Calculations on Sr<sub>3</sub>BaC<sub>8</sub> (No. 5) with r²SCAN+D3(BJ)-ATM yield a calculated VBM–CBM gap of 2.7 eV.